Crystal & Case & Functional & Remark & Result \\
\hline
HfAl2O5 with an amorphous structure & reaction Al-O + H2O → Al-OH + H-O of one molecule with one Al-O bond, for a single typical 1.96 Å bond, target Al 6-fold coordinated by O, leaving O 4-fold by Al at 92°, 102° and 166° to the bond & PBE0-D3(BJ) on r2SCAN+rVV10 geometries & the same calculation in r2SCAN+rVV10 missed its lab check on reaction energies; a learned potential made the glass; other bonds change too; the search is unsure in glasses with a metal; the molecule falls apart with no barrier & reaction energy relative to the gas-phase molecule and the pristine glass (negative = exothermic) 0.42 eV \\
amorphous SiO2 surface with an OH density of 4.1 nm⁻² & reaction O-[C5H13O2Si]* + Ru(EtCp)(dmpd) → O-Ru(EtCp)* + [C5H13O2Si]dmpd (Ru(EtCp)(dmpd) = (2,4-dimethylpentadienyl)(ethylcyclopentadienyl)ruthenium) at a full inhibitor layer of trimethoxy(propyl)silane (bound by Si(nPr)(OMe)3 + H* → SiC5H13O2* + CH4O; 2.8 per nm²), less one molecule per cell,, 1.45 nm² periodic slab model & HSE06-D3(BJ)//r2SCAN+rVV10 & not checked against measurements; one patch of a glass that a learned potential made; the separated products may be too high; the slab has a lower form & reaction energy between isolated reactants and isolated products 2.77 eV \\
RuCl4* + B* → RuCl3* + BCl* on Ru(0001) & - & optB88-vdW//rev-vdW-DF2 & this method puts whole depositions too far uphill & reaction energy E_rxn, non-interacting separate adsorbates 0.24 eV \\
decomposition of adsorbed CH3Br to adsorbed CH3 and adsorbed Br on the nitrogen-terminated (10-11) face of ε-TaN & - & r2SCAN+rVV10//rev-vdW-DF2 & not checked against measurements & reaction energy E_rxn, non-interacting separate adsorbates -2.66 eV \\
reaction Al(N(CH3)2)2I* → Al(N(CH3)2)I* + N(CH3)2* on Al-terminated θ-CuAl2(001) & - & RPBE//rev-vdW-DF2 & this method puts whole depositions too far uphill & reaction energy E_rxn, non-interacting separate adsorbates 0.04 eV \\
Ti(NH)I4* → Ti(HI)NI3* on N/Ti-terminated TiN(100) & - & optB88-vdW//rev-vdW-DF2 & this method puts whole depositions too far uphill & reaction energy E_rxn, non-interacting separate adsorbates 1.26 eV \\
bare W(110) & reaction Hf(NEtMe)4 → C12H31HfN4* + H* (by C-H scission; Hf(NEtMe)4 = tetrakis(ethylmethylamido)hafnium) at a full inhibitor layer of acetylacetone (enol) (bound by Hacac → C5H7O2* + ½ H2; 2.7 per nm²), 1.48 nm² cell & r2SCAN+rVV10 & not checked against measurements; a product has no bond to the surface, and might desorb & E(adsorbed products) − E(separated reactants) -0.13 eV \\
Ir(C2H4)(a) → Ir(a) + C2H4(a) on the (211) face of iridium & - & optB88-vdW//rev-vdW-DF2 & this method puts whole depositions too far uphill & reaction energy E_rxn, non-interacting separate adsorbates 0.07 eV \\
bare cobalt(0001) & reaction [C5H7O2]* + HfCl4 → Cl* + [C5H7O2]HfCl3* at a full inhibitor layer of acetylacetone (enol) (bound by Hacac → C5H7O2* + ½ H2; 2.7 per nm²), less one molecule per cell,, 1.47 nm² periodic slab model & rev-vdW-DF2//r2SCAN+rVV10 & not checked against measurements & E(adsorbed products) − E(separated reactants) -1.81 eV \\
the reaction SiIN(C(CH3)(NCH(CH3)2))(CH(CH3)2)* → iPr-amd* + SiI* on Ni/Si-terminated NiSi(111) & iPr-amd: N,N'-diisopropylacetamidinate & optB88-vdW//rev-vdW-DF2 & not checked against measurements; the surface itself rearranges & reaction energy E_rxn, non-interacting separate adsorbates -0.84 eV \\
a-Si3N4 (NH2 areal density = 4.3 nm⁻², NH areal density = 4.3 nm⁻²) & etch step (*N)2SiF2 + HCl(g) → (*N)SiClF2 + *NH (HCl breaking the Si-N back bond; once the site has reacted with 1 HF), reacting Si: initial d(Si-F) = 1.59, 1.61 Å, d(Si-N) = 1.73, 1.75 Å, 1.73 Å bond broken, 1.16 nm² supercell & RPBE//r2SCAN+rVV10 & not checked against measurements; one patch of a glass that a learned potential made; one site of one small amorphous model; other bonds change too; the surface is metastable, as it has a lower form & E(product) − E(separated reactants) at the best site found -0.47 eV \\
amorphous TiO2 surface with an OH density of 4.1 nm⁻² & reaction O-H* + Ru(tmm)(CO)3 → O-Ru(CO)3(tmm·H)* (Ru(tmm)(CO)3 = tricarbonyl(trimethylenemethane)ruthenium) at a full inhibitor layer of aniline (bound by aniline + OH* → C6H6N* + H2O; 2.7 per nm²), less one molecule per cell,, 1.46 nm² periodic slab model & HSE06-D3(BJ)//r2SCAN+rVV10 & not checked against measurements; one patch of a glass that a learned potential made & E(adsorbed products) − E(separated reactants) -0.95 eV \\
Si(110) with H termination away from the reaction site & reaction GeH3* + H* → GeH2* + H2(g) (elimination from an adsorbed fragment; the group's H leaves with the other site's H) at two bonded surface atoms (Si-GeH3 and Si-H), 1.25 nm² simulation cell & HSE06-D3(BJ)//r2SCAN+rVV10 with a ωB97M-V cluster correction & not checked against measurements; the path's product lies well above the lowest & overall reaction energy, products separated 2.53 eV; reaction energy, final state = products on the surface before desorption 2.46 eV; ΔE_des of the gaseous product 0.07 eV \\
CCHCHCO(a) → CCHCHC(a) + O(a) on the Rh(211) facet & - & r2SCAN+rVV10//rev-vdW-DF2 & not checked against measurements; the slab's lower magnetic state isn't used & reaction energy E_rxn, non-interacting separate adsorbates -0.28 eV \\
reaction C2H6* → 2 CH3* on Si-terminated C49-TiSi2(021) (axes a < c < b) & - & RPBE//rev-vdW-DF2 & not checked against measurements & reaction energy E_rxn, non-interacting separate adsorbates -0.50 eV \\
amorphous SiCN:H dielectric whose H atomic fraction is 39% (represented by Si36N22C28H54) & reaction Si-H + H2S → Si-SH + H2 of one molecule with one Si-H bond, at one 1.49 Å bond picked as typical, with the attacked Si bonded to H at 1.49, N at 1.74, N at 1.75 and C at 1.88 Å, and the leaving H to 1 Si & PBE0-D3(BJ) on r2SCAN+rVV10 geometries & the same calculation in r2SCAN+rVV10 missed its lab check on reaction energies; the glass is a bond-switching model & ΔE_r (free gas + empty glass → reacted glass + free gaseous byproduct, < 0 if favorable) -0.47 eV \\
surface reaction CH3Cl* → CH3* + Cl* on the Si-terminated MnP-type RhSi(011) surface (axes b < a < c) & - & rev-vdW-DF2 & not checked against measurements & reaction energy E_rxn, non-interacting separate adsorbates -1.94 eV \\
MoO(C2H5)Cl2(a) → MoO(C2H4)Cl2(a) + H(a) on the Mo(110) facet & - & r2SCAN+rVV10//rev-vdW-DF2 & this method puts whole depositions too far uphill & reaction energy E_rxn, non-interacting separate adsorbates -0.79 eV \\
the reaction MoH2Cp2* → MoHCp2* + H* on Si-terminated Mo3Si(110) & - & optB88-vdW//rev-vdW-DF2 & this method puts whole depositions too far uphill & reaction energy E_rxn, non-interacting separate adsorbates -0.03 eV \\
transfer of one CH3CH(CH2)CH3 group from adsorbed Al(CH3CH(CH2)CH3)2(acac) to the Al/Ni-terminated NiAl(110) surface to leave adsorbed Al(CH3CH(CH2)CH3)(acac) & acac: acetylacetonate & optB88-vdW//rev-vdW-DF2 & this method puts whole depositions too far uphill & reaction energy E_rxn, non-interacting separate adsorbates -0.17 eV \\
splitting of CH3C(C)(CH3)NH2* into co-products CH3C(C)CH3* and NH2* on the (111) face of nickel & - & rev-vdW-DF2 & not checked against measurements & reaction energy E_rxn, non-interacting separate adsorbates -0.17 eV \\
the reaction MoO(OH)* + H* → MoO* + H2O* on Mo/N-terminated β-Mo2N(001) & - & RPBE//rev-vdW-DF2 & this method puts whole depositions too far uphill & reaction energy E_rxn, non-interacting separate adsorbates 1.86 eV \\
Si30C10O55H30 supercell representing OSG (SiCOH) with 1 terminal methyl per 3 Si & reaction Si-O + HF → Si-F + H-O of one molecule with one Si-O bond, site selected as typical, Si–O distance 1.6 Å, first shell of 4 O for the attacked Si and 2 Si for the leaving O, Si–O–Si = 164° & r2SCAN+rVV10 & this method missed its lab check on reaction energies; the glass is a bond-switching model & reaction energy relative to the gas-phase molecule and the pristine glass (negative = exothermic) -0.11 eV \\
HCl* + O* → OH* + Cl* on the silicon-terminated (111) surface of NiSi2 & - & rev-vdW-DF2 & not checked against measurements & reaction energy E_rxn, non-interacting separate adsorbates -2.16 eV \\
the reaction CHOH* → COH* + H* on Si-terminated tetragonal WSi2(112) & - & rev-vdW-DF2 & not checked against measurements; the surface itself rearranges & reaction energy E_rxn, non-interacting separate adsorbates 0.01 eV \\
wurtzite CoO(0001) with 5.7 bridging OH per nm² (a model of cobalt's native oxide) & reaction MoCl5 → MoCl4* + Cl*, 1.40 nm² cell & optB88-vdW//r2SCAN+rVV10 & not checked against measurements; its electronic state is in doubt; other bonds change too; this method nearly closes the oxide's gap & annealed-surface reaction energy, separated reactants to adsorbed products -4.11 eV \\
Si-rich a-SiN:H with 13 at.% H (Si52N56H16 model) & reaction Si-N + HF → Si-F + H-N of one molecule with one Si-N bond, minimum over the sampled bonds of this type & r2SCAN+rVV10 & this method missed its lab check on reaction energies; the glass is a bond-switching model & reaction energy relative to the gas-phase molecule and the pristine glass (negative = exothermic) -1.91 eV \\
the reaction Ti(N(CH3)2)2Cl* → Ti(N(CH3)2)Cl* + N(CH3)2* on Al-terminated Al3Ti(110) & - & r2SCAN+rVV10//rev-vdW-DF2 & this method puts whole depositions too far uphill; may include the slab's own magnetism; the program warned about an electronic state & reaction energy E_rxn, non-interacting separate adsorbates -0.03 eV \\
the reaction CH2* → CH* + H* on Si-terminated IrSi(011) (axes b < a < c) & - & r2SCAN+rVV10//rev-vdW-DF2 & not checked against measurements & reaction energy E_rxn, non-interacting separate adsorbates 0.79 eV \\
amorphous HfO2 surface with an OH density of 6.7 nm⁻² & reaction MoCl5 → MoCl4* + Cl* at a full inhibitor layer of aniline (bound by aniline + OH* → C6H6N* + H2O; 4.2 per nm²), less one molecule per cell,, 1.19 nm² periodic slab model & HSE06-D3(BJ)//r2SCAN+rVV10 & not checked against measurements; in the adsorbed product the ligand only bridges to the surface; one patch of a glass that a learned potential made & E(adsorbed products) − E(separated reactants) -1.53 eV \\
amorphous Ta2O5 surface with an OH density of 4.7 nm⁻² & reaction [C2H5O]* + MoO2Cl2 → Cl* + [C2H5O]MoO2Cl at a full inhibitor layer of ethanol (bound by EtOH + OH* → C2H5O* + H2O; 4.7 per nm²), less one molecule per cell,, 1.27 nm² periodic slab model & ωB97M-V//r2SCAN+rVV10 & not checked against measurements; one patch of a glass that a learned potential made; the slab has a lower form & reaction energy between isolated reactants and isolated products 0.21 eV \\
reaction Ti(CH3CH(CH3)O)4* → Ti(CH3CH(CH3)O)3* + CH3CH(CH3)O* on Al-terminated γ-TiAl(110) & - & RPBE//rev-vdW-DF2 & this method puts whole depositions too far uphill & reaction energy E_rxn, non-interacting separate adsorbates -0.41 eV \\